alpha-nitrogen (#205) by vdW-DF => atomic volume 20.4 Å3/atom
Zr3InN2 (#194) by r2SCAN meta-GGA => atomic volume 15.6 Å3/atom
CsMnFeO6 (P-31c) by r2SCAN meta-GGA (remark: not the ground state) => atomic volume 15.3 Å3/atom
NbSnS3Se (#6) by r2SCAN+rVV10 => atomic volume 23.0 Å3/atom
La4Ni6Au2SiGe7 (#121) by r2SCAN meta-GGA => atomic volume 17.8 Å3/atom
HfFe4Cu (#216) by PET-OMat-S (machine-learned potential) => atomic volume 12.9 Å3/atom
Ti4Mn3Pd (#123), uniaxially strained by +1.6% along [110] by r2SCAN meta-GGA (remark: doubtful) => atomic volume 14.2 Å3/atom
Cs2PbF2I4 (#139) by HSE06 hybrid DFT => atomic volume 43.1 Å3/atom
BaSiAs2O8 (#12) by SevenNet-0 (machine-learned potential) => atomic volume 14.0 Å3/atom
RhNiPt2Al4 (#44), uniaxially strained by -1.6% along [010] by r2SCAN meta-GGA => atomic volume 13.5 Å3/atom
La2PtNi3 (R-3m) by DFT (PBEsol) => atomic volume 16.8 Å3/atom
Se2S (#4), under 4 GPa pressure by DFT-LDA (remark: doubtful) => atomic volume 20.7 Å3/atom